Simulation summary

PtPd$_2$ (I4/mmm) was studied in PBE, where its unit-cell edge length a equals 2.796 Å, its c-axis lattice parameter equals 11.79 Å, its ρ equals 14.69 g/cm^3, its avg. NN distance r$_{NN}$ equals 2.788 Å and its closest atom–atom distance equals 2.788 Å.

A Cl atom occupying a S lattice site (site 2 of 2) in 4H-SnS$_2$ (P6$_3$mc) (1-in-16 replacement) was studied in PBE+D3(BJ), where its unit-cell edge length a equals 3.686 Å, its c-axis lattice parameter equals 11.63 Å, its average distance from the dopant site to its 3 nearest neighbors equals 2.753 Å and its volume change per atom equals 0.957 %.

Within PBEsol, HfTiO4 (I41md) is found to have a unit-cell edge length a of 6.658 Å, a c-axis lattice parameter of 6.144 Å, a ρ of 7.082 g/cm^3, an avg. NN distance r$_{NN}$ of 1.965 Å and a Hf–neighbour distance averaged over the 6 closest atoms of 2.063 Å. Experiment gives HfTiO4 (Pbcn) a density of 7.21 g/cm³.

Within r²SCAN, a Ni atom occupying a Pt lattice site in PtHg$_2$ (P4/mmm) (1-in-8 replacement) is found to have a unit-cell edge length a of 4.760 Å, a c-axis lattice parameter of 2.948 Å, an average distance from the dopant site to its 10 nearest neighbors of 2.779 Å and a volume change per atom of -1.417 %.